Formula	Space group	Case	Theory	Remark	Magnetic moment [μB per atom]	measured
tetragonal SrMnGe	P4/nmm, No. 129	-	r2SCAN meta-GGA	-	1.05	-
(001)-oriented epsilon-iron monosilicide surface	-	film 8.8 angstroms in thickness	GGA-PBEsol	-	0.25	-
Pd7Ni5	-	(100) film, about 11 Å thick, with Co for the outermost Ni	r2SCAN meta-GGA	-	0.68	-
orthorhombic nickel metavanadate	Amm2, No. 38	-	PBEsol+U	-	0.22	-
(100)-oriented tetragonal NbMn<sub>4</sub>P<sub>2</sub> surface	P4<sub>2</sub>/mnm, No. 136	film 16.7 angstroms in thickness	GGA-PBEsol	doubtful	0.28	-
(100)-oriented tetragonal RbNa<sub>2</sub>NiO<sub>2</sub> surface	I4/mmm, No. 139	film 6.9 angstroms in thickness	GGA-PBEsol	-	0.17	-
TaW2ReSe8	Pmm2, No. 25	-	DFT-LDA	-	0.00	-
trigonal FePd<sub>2</sub>O<sub>6</sub>	P-31m, No. 162	two-dimensional crystal, 2 layers thick	PBEsol+SOC	-	0.22	-
(100)-oriented monoclinic RuCoNi surface	C2/m, No. 12	film 15.7 angstroms in thickness	GGA-PBEsol	-	0.41	-
Mn<sub>2</sub>Ga<sub>2</sub>Si	-	(0001)-oriented film, around 10 Å in thickness, indices relative to the ordered structure's axes, outermost Ga exchanged for Pb	vdW-DF-cx	-	0.61	-
(100)-oriented tetragonal GdFe<sub>2</sub>B<sub>2</sub> surface	I4/mmm, No. 139	film 3.6 angstroms in thickness	HSE06 hybrid DFT	-	2.49	-
trigonal NaFeO<sub>6</sub>I	P312, No. 149	-	vdW-DF2	-	0.22	-
(10-10)-oriented hexagonal V<sub>2</sub>CrB<sub>6</sub> surface	P6/mmm, No. 191	film 4.4 angstroms in thickness	r2SCAN meta-GGA	-	0.01	-
cubic Fe<sub>13</sub>Sn<sub>3</sub>	Pm-3m, No. 221	-	SCAN+rVV10	-	2.12	-
rhombohedral Hf<sub>2</sub>VSe<sub>6</sub>	R-3, No. 148	-	r2SCAN+D3(BJ)	-	0.13	-
orthorhombic EuZn<sub>2</sub>SiGe	Cmcm, No. 63	-	r2SCAN meta-GGA	-	1.39	-
(110)-oriented tetragonal Co<sub>3</sub>Pt<sub>4</sub>Cu surface	P4/mmm, No. 123	film 3.8 angstroms in thickness	GGA-PBEsol	-	0.99	-
tetragonal IrCoGa<sub>2</sub>	P4/mmm, No. 123	-	DFT-LDA	-	0.00	-
MnFe2Ni3	C2/m	(110) surface, 9.3 Å film	GGA-PBEsol	doubtful: the cells may be in different spin or electronic states, so their differences needn't come from the stated change	1.10	-
CaMnCl4	P2/m, No. 10	two-dimensional crystal, 1 layer	HSE06 hybrid DFT	-	0.83	-
VWRu	-	(100) film, about 8 Å thick, with Fe for the outermost Ru	GGA-PBEsol	-	0.31	-
Sc3CoZn2	P4/mmm	(110) surface, 6.8 Å film	HSE06 hybrid DFT	-	0.06	-
(11-20)-oriented rhombohedral Co<sub>2</sub>Pd<sub>2</sub>Ni surface	R3m, No. 160	film 5.2 angstroms in thickness	HSE06 hybrid DFT	doubtful: the run may have ended in a false, metastable or unconverged electronic or spin state	1.07	-
LaMnSi	P4/nmm	-	GGA-PBEsol	-	0.60	saturation moment per atom 0.08 μB (PbFCl type)